Computed values

Q: What does PET-OMAD-S (machine-learned potential) give for a Cd-on-In substitution (site 2 of 2) in orthorhombic In<sub>4</sub>Al<sub>3</sub>Sb<sub>7</sub> (Imm2, no. 44) (1 in 8)?
A: The substitution energy is 0.5 eV.

Task: estimate the HSE06 hybrid DFT result for Ru substituting for Co in RhCoAl2 (Fm-3m) (1 in 8) (remark: doubtful).
Answer: substitution energy -1.5 eV

Q: What does r2SCAN meta-GGA give for a Pb-on-In substitution in cubic CaLaZnIn (F-43m, no. 216) (1 in 8)?
A: The substitution energy is -0.2 eV.

Q: What does DFT (PBEsol) give for an Al-on-Sn substitution in monoclinic Mg<sub>3</sub>CdSn<sub>2</sub>O<sub>8</sub> (C2/m, no. 12) (1 in 4)?
A: The substitution energy is -1.7 eV.

Q: What does BEEF-vdW give for Ag substituting for Cu in CoCuF6 (C2/m) (1 in 4) (remark: doubtful: it includes the strain energy of another functional's geometry)?
A: The substitution energy is 2.2 eV.

Q: What does DFT (PBEsol) give for a Bi-on-Hg substitution in orthorhombic ordered Hg<sub>0.25</sub>Zn<sub>0.75</sub>Te (Pmn2<sub>1</sub>, no. 31) (1 in 4)?
A: The substitution energy is 1.4 eV.

Task: estimate the r2SCAN-L result for a W-on-Zr substitution in tetragonal MgZr<sub>2</sub>As<sub>2</sub> (P4/mbm, no. 127) (1 in 12) (remark: doubtful: it includes the strain energy of another functional's geometry).
Answer: substitution energy 3.4 eV

Q: What does MACE-MPA-0 (machine-learned potential) give for Ti substituting for Zr in Zr4NbC4 (I4/m) (1 in 16)?
A: The substitution energy is 0.3 eV.

Task: estimate the r2SCAN+D3(BJ) result for a P-on-N substitution in cubic AgBC<sub>4</sub>N<sub>4</sub> (P-43m, no. 215) (1 in 16).
Answer: substitution energy 1.5 eV

Q: What does AM05 give for Bi substituting for P in K2AuP (Cmcm) (1 in 8) (remark: doubtful: it includes the strain energy of another functional's geometry)?
A: The substitution energy is 0.6 eV.

Task: estimate the BEEF-vdW result for P substituting for Ge (site 1 of 2) in Si4CGe3 (P-4m2) (1 in 12) (remark: doubtful: it includes the strain energy of another functional's geometry).
Answer: substitution energy -0.4 eV

Task: estimate the r2SCAN meta-GGA result for an Os-on-Fe substitution in hexagonal Mn<sub>3</sub>Fe<sub>2</sub>Ge<sub>3</sub> (P6<sub>3</sub>/mcm, no. 193) (1 in 8).
Answer: substitution energy 0.5 eV

Q: What does DFT (PBEsol) give for a Sr-on-Ca substitution in cubic CaPtGe (P2<sub>1</sub>3, no. 198) (1 in 8)?
A: The substitution energy is -0.1 eV.

Task: estimate the r2SCAN+SOC result for Sb substituting for Ge (site 1 of 4) in Ge4Si5C3 (P3m1) (1 in 12) (remark: doubtful: it includes the strain energy of another functional's geometry).
Answer: substitution energy 0.8 eV

Task: estimate the DFT (PBEsol) result for Mo substituting for Si in Ba3SiO5 (I4/mcm) (1 in 4).
Answer: substitution energy 5.6 eV

Q: What does MACE-MPA-0 (machine-learned potential) give for In substituting for Ta (7-fold site) in Ta3B4 (Immm) (1 in 15)?
A: The substitution energy is 4.3 eV.

Q: What does r2SCAN+rVV10 give for a Mg-on-Ti substitution in cubic TiWMn<sub>4</sub> (F-43m, no. 216) (1 in 4)?
A: The substitution energy is 1.5 eV.

Q: What does BEEF-vdW give for a Lu-on-Ba substitution in rhombohedral BaTiO<sub>3</sub> (1 in 9) (remark: doubtful: it includes the strain energy of another functional's geometry)?
A: The substitution energy is 0.4 eV.

Task: estimate the HSE06 hybrid DFT result for a Ga-on-B substitution in tetragonal Ta<sub>2</sub>CrB<sub>2</sub> (P4/mbm, no. 127) (1 in 12).
Answer: substitution energy 3.2 eV

Q: What does MACE-MPA-0 (machine-learned potential) give for a Ga-on-Ca substitution in tetragonal Ca<sub>2</sub>Ru<sub>2</sub>O<sub>7</sub> (I4<sub>1</sub>/amd, no. 141) (1 in 8)?
A: The substitution energy is 1.7 eV.

Q: What does PET-MAD-S 1.6 (machine-learned potential) give for a Hf-on-Zr substitution in rhombohedral Zr<sub>2</sub>V<sub>3</sub>Cr (R-3m, no. 166) (1 in 8)?
A: The substitution energy is -0.1 eV.

Task: estimate the DFT (PBEsol) result for a Cu-on-Pt substitution (next to 2 Mo, 6 Ni and 4 Pt) in orthorhombic MoPt<sub>6</sub>Ni<sub>5</sub> (Cmmm, no. 65) (1 in 18).
Answer: substitution energy 0.3 eV

Task: estimate the PET-OMat-S (machine-learned potential) result for a Li-on-Mg substitution (4-fold site) in trigonal Mg<sub>2</sub>Ge (P31m, no. 157) (1 in 18).
Answer: substitution energy -0.4 eV

Q: What does r2SCAN meta-GGA give for a S-on-Cl substitution (4-fold site) in tetragonal Rb<sub>2</sub>AgBiCl<sub>6</sub> (I4/m, no. 87) (1 in 18)?
A: The substitution energy is 2.4 eV.

Task: estimate the r2SCAN meta-GGA result for a C-on-N substitution (next to 3 Mg and 3 Mo) in trigonal MgZnMo<sub>2</sub>N<sub>4</sub> (P-3m1, no. 164) (1 in 16).
Answer: substitution energy 2.6 eV

Q: What does rVV10 give for B substituting for S in LaCu2Bi2S2O4 (C2/m) (1 in 8) (remark: doubtful: it relaxed to a cell whose proportions differ from the given one's by over 8%)?
A: The substitution energy is 2.4 eV.

Task: estimate the DFT (PBEsol) result for a Ge-on-In substitution in a sheet of InSiTe<sub>3</sub> (1 in 6).
Answer: substitution energy 0.8 eV

Q: What does HSE06 hybrid DFT give for a Pb-on-In substitution (site 2 of 3) in hexagonal Pt<sub>3</sub>In<sub>2</sub> (P6<sub>3</sub>/mmc, no. 194) (1 in 16)?
A: The substitution energy is 1.0 eV.

Q: What does r2SCAN meta-GGA give for a Zr-on-Ta substitution (14-fold site) in tetragonal Ta<sub>2</sub>Se (P4/nmm, no. 129) (1 in 16) (remark: doubtful: it includes the strain energy of another functional's geometry)?
A: The substitution energy is 0.1 eV.

Q: What does MS-B86bl give for a Sc-on-Ir substitution in tetragonal Ba<sub>2</sub>IrO<sub>4</sub> (I4/mmm, no. 139) (1 in 5) (remark: doubtful: it includes the strain energy of another functional's geometry)?
A: The substitution energy is -8.7 eV.

Q: What does r2SCAN meta-GGA give for Sr substituting for Sc (next to 2 As, 3 P and 1 Sb) in Sc6P3As2Sb (P-1) (1 in 18)?
A: The substitution energy is 1.6 eV.

Q: What does HSE06 hybrid DFT give for a Co-on-Cu substitution in cubic Pt<sub>7</sub>Cu (Fm-3m, no. 225) (1 in 4) (remark: doubtful: it includes the strain energy of another functional's geometry)?
A: The substitution energy is -1.2 eV.